At the DFT-PBE level, CoO2Sn in No. 47 shows a net spin moment of 0.00 μB/atom.